chalcopyrite ZnSnAs₂; HSE06+D3; theoretical band-gap energy: 0.91 eV [measured: band gap = 0.73 eV (chalcopyrite, 300 K)]
CsAlO2 [C2/c]; G0W0 with spin-orbit coupling; theoretical band-gap energy: 6.90 eV
ordered Zr₀.₅Ti₀.₅Cl [R3m]; HSE06 (remark: without spin-orbit coupling); theoretical band-gap energy: 0.00 eV
Ba₃MgTe₂S₃ [P6₃/m]; HSEsol; theoretical band-gap energy: 0.78 eV